Calculated properties

Formula & Symmetry & Method & Result \\
\hline
FeRh4Zn2Ge & P4/mmm & r²SCAN & R at λ = 450 nm 56 %; R at λ = 550 nm 53 %; R at λ = 633 nm 54 %; R at λ = 650 nm 54 % \\
BaPr2CoS5 & I4/mcm & r²SCAN & max. spin moment in a sphere (excl. 4f moments) 2.26 μB \\
SrMgAg4Al2 & R-3m & r²SCAN & imaginary part of the interband dielectric function at 0.5 eV 65; imaginary part of the interband dielectric function at 0.75 eV 29; imaginary part of the interband dielectric function at 1 eV 25; imaginary part of the interband dielectric function at 1.25 eV 26; imaginary part of the interband dielectric function at 1.5 eV 14; imaginary part of the interband dielectric function at 2 eV 7.8 \\
LiWMoO3(PO4)2 & Cm & r2SCAN+U & b-axis hole effective mass 1.2 m_e; hole effective mass at 5° from the a* axis 16 m_e \\